- orthorhombic TiAl5Mo3Ni3 (Cmm2, no. 35): r2SCAN mean atomic volume 14 Å³/atom
- monoclinic BeCd2Se3 (Cc, no. 9): r2SCAN mean distance d_avg of the 4 nearest atoms from the Be site 2.265 Å
- rhombohedral CrF6 (R-3, no. 148), at 1 GPa: rVV10 lowest ω_opt(Γ) (< 0 if imaginary) 105.0 cm^-1
- InGaAl2P4 (I-4): CAM-B3LYP calculated E_g (direct) 5.034 eV
- Ir3CuAl4 (P4/mmm): PBEsol (remark: without LO-TO splitting) highest optical phonon frequency at Γ 436 cm^-1
- GePb10C (P3m1): BEEF-vdW DOS near E_F (about ±0.4 eV) 0.454 states/eV per atom
- trigonal TiSiC2 (P3m1, no. 156), at 6 GPa: DD-r2SCANH calculated E_g 1.5 eV
- orthorhombic Ga4NAs3 (Amm2, no. 38), on the lattice of Al4NAs3: HSE06 DOS near E_F (about ±0.2 eV) 0.059 states/eV per atom
- tetragonal ordered Sc2Hf0.5Ti0.5In3 (I4/mmm, no. 139): PBEsol bulk elastic modulus 85 GPa
- tetragonal BeZn2CdSe4 (P-42m, no. 111): r2SCAN+D4 ε(0) 9
- monoclinic CaSnF6 (C2/m, no. 12): PBEsol mean atomic volume 19 Å³/atom
- orthorhombic Rb4Li2BiSb (Amm2, no. 38): r2SCAN electron effective mass m* 0.17 mₑ